Computed values

silanol-terminated SiO2 (α-cristobalite, (101) face) with 4.9 single ≡Si–OH sites per nm², C atom (in C2H6O2Sb; bonded to 2 H, O and C) of the adsorbed product of the step O-Sb(OEt)2* + H2O → O-Sb(OH)(OEt)* + EtOH (earlier: Sb(OEt)3 binds at O-H and loses OEt as EtOH), θ = 0.61 nm⁻² by r2SCAN on r2SCAN+rVV10 geometries (remark: the product may have lower forms; less sure, as electrons probably drifted into a level that the hole pulls down) => final-state partial charge on C from Bader analysis, including the charge of the core hole -0.57 e, core-hole-induced increase in the adsorbate's Bader electron count (overestimates CT) 0.10